Computed values

| compound | space group | theory | result |
|---|---|---|---|
| CuCd2GaTe4 | I-42m | the study of doping limits (r2SCAN, against HSE06's band edges) | n-type Fermi-level pinning position below the conduction band edge 0.36 eV; E_F − E_V at the p-type doping limit 0.23 eV |
| tetragonal WPt₈ | I4/mmm, No. 139 | r²SCAN | atomic volume 15.3 Å^3/atom |